Q: What does DFT (PBE) give for tetragonal K2Ag2SeTe (space group P4mm)?
A: The lowest optical phonon at the zone centre (negative if imaginary) is 11.17 cm⁻¹.

Task: estimate the DFT (LDA) result for beta-InSe.
Answer: lowest optical phonon at the zone centre (negative if imaginary) 17.92 cm⁻¹

Task: estimate the PET-OMat-S (machine-learned potential) result for IrNiSi (space group F-43m).
Answer: lowest optical phonon at the zone centre (negative if imaginary) 176.7 cm⁻¹

Task: estimate the SevenNet-l3i5 (machine-learned potential) result for tetragonal PbNbO3 (space group I4/m) (remark: doubtful: it relaxed to a cell whose proportions differ from the given one's by over 8%).
Answer: lowest optical phonon at the zone centre (negative if imaginary) 18.81 cm⁻¹

Task: estimate the DFT (LDA) result for trigonal InScN2 (space group P3m1).
Answer: lowest optical phonon at the zone centre (negative if imaginary) 123.4 cm⁻¹, mean electronic relative permittivity 6.807 and long-wavelength refractive index (mean over directions) 2.609

Task: estimate the PET-OMat-S (machine-learned potential) result for hexagonal HfRuN2 (space group P-6m2).
Answer: lowest optical phonon at the zone centre (negative if imaginary) -480.7 cm⁻¹

Task: estimate the PET-MAD-S 1.6 (machine-learned potential) result for NiTi (space group P21/m) (-4.5% biaxial strain in the (010) plane).
Answer: lowest optical phonon at the zone centre (negative if imaginary) 148.0 cm⁻¹

Task: estimate the SevenNet-l3i5 (machine-learned potential) result for hexagonal AuCdSn2 (space group P-6m2).
Answer: lowest optical phonon at the zone centre (negative if imaginary) 19.36 cm⁻¹

Q: What does DFT (PBEsol) give for orthorhombic InAlNSb (space group Pmm2)?
A: The lowest optical phonon at the zone centre (negative if imaginary) is 78.69 cm⁻¹.

Q: What does PET-MAD-S 1.6 (machine-learned potential) give for altaite (PbTe) (under uniaxial strain of +0.5% in the [001] direction)?
A: The lowest optical phonon at the zone centre (negative if imaginary) is 28.18 cm⁻¹.

Task: estimate the DFT (PBEsol) result for C15 TiCo2.
Answer: lowest optical phonon at the zone centre (negative if imaginary) -31.60 cm⁻¹

Task: estimate the DFT (LDA) result for rhombohedral MgSn (space group R-3m).
Answer: lowest optical phonon at the zone centre (negative if imaginary) 121.5 cm⁻¹